First-principles data

elementary step Al(CH3)2Cl* → Al(CH3)Cl* + CH3* over the Al/Ir termination of IrAl(110) after deposition of 3.9 Al atoms per nm², surface cell area 1.02 nm² / harmonic transition-state theory on optB88-vdW//rev-vdW-DF2 (remark: the same calculation in rev-vdW-DF2 missed its lab check on clean surfaces' barriers; the saddle is mainly another motion than the bond's breaking; may be too fast, as any rise to the separated fragments isn't counted; further bonds break past the saddle) / log10 of the reactive sticking coefficient at 300 °C: 0.0
*CH3OH → *CH2OH + *H on CH2CHCHCH2*-precovered Ru(0001), 2.0 CH2CHCHCH2* nm⁻², surface cell area 1.02 nm² / harmonic transition-state theory on rev-vdW-DF2 (remark: this method missed its lab check on clean surfaces' barriers; any barrier to entering the layer is left out) / log10 of the probability of reaction per impinging gas molecule at 300 °C, provided the layer does not block it: -4.5
reaction IrCp(CO)2* → Ir(cyclo[CCHCHCHCH])(CO)2* + H* on Ir(111) precovered with 1.2 (Cp) per nm², surface cell area 1.61 nm² / harmonic transition-state theory on optB88-vdW//rev-vdW-DF2 (remark: the same calculation in rev-vdW-DF2 missed its lab check on clean surfaces' barriers; may be too fast, as any rise to the separated fragments isn't counted) / log10 of the probability of reaction per impinging gas molecule at 300 °C, provided the layer does not block it: 0.0
the reaction Rh(C2H4)2(Cp)* → Rh(cyclo[CCHCHCHCH])(C2H4)2* + H* on Rh(211) precovered with 11.2 H per nm², 1.78 nm² cell / harmonic transition-state theory on RPBE//rev-vdW-DF2 (remark: may be too fast, as any rise to the separated fragments isn't counted) / log10 of the probability of reaction per impinging gas molecule at 300 °C, provided the layer does not block it: -18.7